Calculations on the cubic FeCo(110)/MAX-phase Zr2InN(0001) interface with r²SCAN+rVV10 yield a work of separation of 4.55 J/m^2, a shortest interatomic distance across the interface of 2.51 Å and a ΔΦ (FeCo relative to Zr2InN) of 0.41 eV.

With r²SCAN+rVV10, we obtain for the cubic ScPt3(111)/hexagonal TaSi2(0001) interface a work of separation of 4.45 J/m^2, a shortest interatomic distance across the interface of 2.37 Å and a ΔΦ (ScPt3 relative to TaSi2) of 0.73 eV.

Calculations on Im-3m Mo(110) on Fm-3m ZrO2(111) with r²SCAN+rVV10 (remark: this method failed a lab check: work of separation) yield a work of separation of 1.76 J/m^2.

With r²SCAN+rVV10, we obtain for the orthorhombic MoO3(100)/spinel MgSc2S4(100) interface a work of separation of 0.68 J/m^2, a shortest interatomic distance across the interface of 1.99 Å and an interface dipole potential of 1.55 eV.

Calculations on P21/c La2Si2O7(011) on P4mm BaTiO3(110) with r²SCAN+rVV10 yield a work of separation of 1.13 J/m^2, a shortest interatomic distance across the interface of 2.10 Å and an interface dipole potential of -0.71 eV.

Calculations on the tetragonal Nb5Ge3(110)/orthorhombic SrH2(100) interface with r²SCAN+rVV10 (remark: this method failed a lab check: work of separation) yield a work of separation of 2.05 J/m^2.

Calculations on the tetragonal Sn(100)/marcasite-type CuSe2(010) interface with r²SCAN+rVV10 yield a work of separation of 0.71 J/m^2, a shortest interatomic distance across the interface of 2.76 Å and a ΔΦ (Sn relative to CuSe2) of -1.15 eV.

With r²SCAN+rVV10, we obtain for the rhombohedral LiCoO2(10-14)/tetragonal CdZnTe2(001) [zincblende (100)] interface a work of separation of 0.55 J/m^2, a shortest interatomic distance across the interface of 1.99 Å and an interface dipole potential of -0.85 eV.